Calculated properties

r²SCAN predicts that rhombohedral ordered Cd0.5Hg0.5Se0.25Te0.75 in R-3m, no. 166 has a density of 8.315 g cm⁻³, a mean nearest-neighbour (NN) spacing of 2.972 angstrom, a length of lattice vector a of 4.242 angstrom, a c-axis lattice parameter of 41.83 angstrom and an average distance from the Cd site to its 6 nearest neighbors of 3.022 angstrom. HSE06 predicts that ScAgSe2 in C2/m has a density of 5.406 g cm⁻³, a mean nearest-neighbour (NN) spacing of 2.644 angstrom, a length of lattice vector a of 15.52 angstrom, a b-axis lattice constant of 3.972 angstrom, a c-axis lattice parameter of 6.816 angstrom and a β angle of the conventional unit cell of 114.7 °. When ScAgSe2 (orthorhombic, AgErSe2 type, P212121) is measured, the density is 5.33 g/cm³ (X-ray density).